Computed values

Calculations on an In3N2P(100) slab (space group Imm2) (slab thickness = 5.6 Å) with BEEF-vdW yield an E_vac − E_VBM of 5.3 eV.
Calculations on the (10-11) surface of La2CuAl6Si4 (space group R-3m) (3.6 Å film) with HSEsol yield a WF of 4.3 eV.
Calculations on a MgCe2Ni2(100) slab (space group P4/mbm) (slab thickness = 7.4 Å) with GGA-PBEsol yield a surface energy of 1.2 J/m².
Calculations on an orthorhombic KCNS(010) slab (slab thickness = 13.1 Å) with DFT-LDA yield an E_vac − E_VBM of 6.2 eV.
Calculations on Ir7NiSn4 (space group C2/m) with N12 yield a theoretical energy gap of 0.0 eV.
Calculations on a molybdenum dopant on an aluminum site in chalcopyrite CuAlS2 (on 1 of 8 sublattice sites) with PBEsol+DMFT yield a largest persistent d-electron local moment in the paramagnet of 0.999 Bohr magnetons and a max. d-shell μ_inst of 1.730 Bohr magnetons.
Calculations on a V2AuS4(100) slab (space group Imm2) (slab thickness = 7.8 Å) with HSE06 hybrid DFT yield a theoretical energy gap of 0.0 eV.
Calculations on a Fe2Pd6Au(001) slab (space group Fmmm) (slab thickness = 11.7 Å) with r2SCAN meta-GGA yield a near-Fermi-level density of states (DOS, window half-width ≈ 0.2 eV) of 0.604 states/eV per atom, a spin polarisation near the Fermi level of -59.50 % and a maximum local spin moment of 3.660 Bohr magnetons.
Calculations on SrMgZnGe2 (space group I-4m2) with r2SCAN+SOC yield a near-Fermi-level density of states (DOS, window half-width ≈ 0.4 eV) of 0.269 states/eV per atom.
Calculations on a neutral P vacancy in Al5N4P (space group I-4m2) (50-atom cell) with HISS yield a near-Fermi-level density of states (DOS, window half-width ≈ 0.4 eV) of 0.113 states/eV per atom.
Calculations on a ScIrCoIn(110) slab (space group F-43m) (slab thickness = 4.4 Å) with HSE06 hybrid DFT yield a WF of 3.6 eV.
Calculations on a LaCO(010) slab (space group C2/m) (slab thickness = 5.9 Å) with GGA-PBEsol yield a mean nearest-neighbor separation of 1.941 Å, a slab thickness between the outermost nuclei of 4.038 Å and a smallest interatomic separation of 1.263 Å.
With MACE-MPA-0 (machine-learned potential), we obtain for an Ag4CuAl3(110) slab (space group P2/m) (slab thickness = 9.8 Å) a surface energy of 0.7 J/m².
With r2SCAN meta-GGA, we obtain for a neutral nitrogen vacancy defect (site 2 of 2) in Hf8C3N3S2 (space group P-3m1) (calculated in a cell of 48 atoms) a near-Fermi-level density of states (DOS, window half-width ≈ 0.4 eV) of 0.300 states/eV per atom.
Calculations on Sr2Ir4InGe3 (space group C222) with r2SCAN-L yield a near-Fermi-level density of states (DOS, window half-width ≈ 0.4 eV) of 0.442 states/eV per atom.
Calculations on a Sc5S6(010) slab (space group C2/m) (slab thickness = 16.3 Å) with r2SCAN meta-GGA yield a near-Fermi-level density of states (DOS, window half-width ≈ 0.2 eV) of 0.450 states/eV per atom.